According to r²SCAN, C on N's site next to a vacancy of N in BN [F-43m] (charge 0) (remark: such values missed their lab check, which had only other elements) has an initial-state shift in B 1s core-electron binding energy (ΔCEBE) from its perfect-crystal value, for a single atom 1.0 Å from the defect center of -0.72 eV, an initial-state EB(defective) − EB(pristine) for B 1s, averaged over 2 atoms 2.0 Å from the defect center of -1.23 eV, an initial-state EB(defective) − EB(pristine) for B 1s, averaged over 2 atoms 2.1 Å from the defect center of 0.43 eV, an initial-state B 1s BE shift vs. pristine bulk (one atom at 2.7 Å from the defect center, lower-valued of 2 distinct environments there) of -1.01 eV and an initial-state B 1s core-level binding energy shift relative to the pristine crystal for an atom 2.7 Å from the defect center (higher value of 2 inequivalent site types at that distance) of 0.41 eV.